Simulation summary

compound	symmetry	functional	cohesive energy correction ΔE_coh from diffusion quantum Monte Carlo [eV/atom]
orthorhombic dicalcium silicide	-	diffusion Monte Carlo on cohesion (with LDA's fixed nodes, against r²SCAN)	-0.23
cristobalite-type boron arsenate	-	diffusion Monte Carlo on cohesion (with LDA's fixed nodes, against r²SCAN+rVV10)	-0.04
MgBe8C3N2	I-4m2	diffusion Monte Carlo on cohesion (with LDA's fixed nodes, against r²SCAN)	-0.29
Sr8ON4	F-43m	diffusion Monte Carlo on cohesion (with LDA's fixed nodes, against r²SCAN+rVV10)	-0.30
bromine trifluoride	Cmc2_1	diffusion Monte Carlo on cohesion (with LDA's fixed nodes, against r²SCAN+rVV10)	-0.23
Se4Br2	C2	diffusion Monte Carlo on cohesion (with LDA's fixed nodes, against r²SCAN+rVV10)	-0.23
scandium thiophosphate	P2_1/c	diffusion Monte Carlo on cohesion (with LDA's fixed nodes, against r²SCAN+rVV10)	-0.21
Sr3Al2P4	C2/c	diffusion Monte Carlo on cohesion (with LDA's fixed nodes, against r²SCAN)	-0.10
Y4C2SBrCl	P6_3mc	diffusion Monte Carlo on cohesion (with LDA's fixed nodes, against r²SCAN)	0.21
C8HS	P1	diffusion Monte Carlo on cohesion (with LDA's fixed nodes, against r²SCAN+rVV10)	-0.08
Ca3O2Br2	C2/m	diffusion Monte Carlo on cohesion (with LDA's fixed nodes, against r²SCAN)	-0.09
boron subarsenide	Cmcm	diffusion Monte Carlo on cohesion (with LDA's fixed nodes, against r²SCAN+rVV10)	-0.24
barium carbide	P4_2/mnm	diffusion Monte Carlo on cohesion (with LDA's fixed nodes, against r²SCAN+rVV10)	-0.12
Sr2C3	C2/m	diffusion Monte Carlo on cohesion (with LDA's fixed nodes, against r²SCAN+rVV10)	-0.27
KSiON	Ima2	diffusion Monte Carlo on cohesion (with LDA's fixed nodes, against r²SCAN)	0.06
cesium strontium bromide	Pnma	diffusion Monte Carlo on cohesion (with LDA's fixed nodes, against r²SCAN)	0.09
rhombohedral aluminum carbide	-	diffusion Monte Carlo on cohesion (with LDA's fixed nodes, against r²SCAN)	-0.01
yttrium borate	Pnma	diffusion Monte Carlo on cohesion (with LDA's fixed nodes, against r²SCAN)	0.10
cesium strontium iodide	Pnma	diffusion Monte Carlo on cohesion (with LDA's fixed nodes, against r²SCAN)	0.10
T2-MgAl2C2	P-3m1	diffusion Monte Carlo on cohesion (with LDA's fixed nodes, against r²SCAN+rVV10)	-0.22
rhombohedral aluminum fluoride	-	diffusion Monte Carlo on cohesion (with LDA's fixed nodes, against r²SCAN)	0.03
Sc2ZrO4F2	Pbca	diffusion Monte Carlo on cohesion (with LDA's fixed nodes, against r²SCAN+rVV10)	-0.16
antifluorite beryllium carbide	-	diffusion Monte Carlo on cohesion (with LDA's fixed nodes, against r²SCAN+rVV10)	-0.41
Al2O3	Pna21	diffusion Monte Carlo on cohesion (with LDA's fixed nodes, against r²SCAN)	0.04
carbon dioxide phase I	-	diffusion Monte Carlo on cohesion (with LDA's fixed nodes, against r²SCAN+rVV10)	-0.14
wurtzite beryllium selenide	-	diffusion Monte Carlo on cohesion (with LDA's fixed nodes, against r²SCAN)	-0.13
calcite-type aluminum orthoborate	-	diffusion Monte Carlo on cohesion (with LDA's fixed nodes, against r²SCAN)	-0.02
chalcopyrite magnesium silicon nitride	-	diffusion Monte Carlo on cohesion (with LDA's fixed nodes, against r²SCAN)	-0.03
ordered Ba0.5Sr0.5ZrO3	Imm2	diffusion Monte Carlo on cohesion (with LDA's fixed nodes, against r²SCAN)	-0.05
CaTe	P63/mmc	diffusion Monte Carlo on cohesion (with LDA's fixed nodes, against r²SCAN)	0.02
PH4Br	P4/nmm	diffusion Monte Carlo on cohesion (with LDA's fixed nodes, against r²SCAN+rVV10)	-0.02
B2O2S	R32	diffusion Monte Carlo on cohesion (with LDA's fixed nodes, against r²SCAN+rVV10)	-0.10